Simulation summary

| formula | case | method | remark | soft-mode frequency ωs in the a direction [cm-1] | soft-mode frequency along the b axis [cm-1] | wavenumber of the soft transverse optical phonon polarised along c [cm-1] | proportion of the ionic dielectric response along a arising from the soft phonon | soft-mode dielectric strength normalised to the sum over all polar phonons (E ∥ b) | ratio of the soft-mode dielectric strength to the ionic permittivity along c |
|---|---|---|---|---|---|---|---|---|---|
| perovskite SrTiO₃ with 4 Sr replaced by Ba and 4 Ti by Zr in a supercell of 8 formula units | SG P1, 1 SQS cell, unstressed, pc axes a ≤ b ≤ c | LDA | the same calculation in r2SCAN+rVV10 missed its lab check; the cell is polar, so this may be a frozen ferroelectric's response; omits the quantum motion that keeps real SrTiO3 non-polar | 61 | 69 | 115 | 0.23 | 0.16 | 0.12 |
| perovskite SrHfO3 with 4 Sn for Hf in 8 formula units | one quasi-random cell, stress-free, space group P-1, pseudocubic axes a ≤ b ≤ c | r²SCAN+rVV10 | this method missed its lab check | 142 | 268 | 268 | 0.13 | 0.11 | 0.14 |
| Zn-doped BaTiO₃ perovskite (1 Zn replacing Ba per 8 f.u.) | fully optimized at 0 GPa, space group P4mm, pseudocubic axes chosen so that a ≤ b ≤ c | LDA | the same calculation in r2SCAN+rVV10 missed its lab check; the cell is polar, so this may be a frozen ferroelectric's response | 96 | 96 | 173 | 0.28 | 0.28 | 0.30 |
| rutile TiO2 with 3 Ta for Ti and 1 Li for Ti in 16 formula units | lowest arrangement found, stress-free, space group Cm, the ideal rutile cell's axes a ≤ b | r²SCAN+rVV10 | this method missed its lab check; the rutile cell can't hold a distortion that may lower it; functionals disagree on how polar it is; the cell is polar, so this may be a frozen ferroelectric's response; undoped rutile TiO2 comes out much too soft | 48 | 48 | 61 | 0.19 | 0.19 | 0.52 |
| Na-doped KTaO₃ perovskite (2 Na replacing K per 8 f.u.) | one stress-free SQS supercell, P4/mmm symmetry, apc ≤ bpc ≤ cpc | r²SCAN+rVV10 | this method missed its lab check; its symmetry isn't settled; its force constants are noisier than usual; the soft mode is very sensitive to the pseudopotentials | 52 | 52 | -9 | 0.80 | 0.80 | 1 |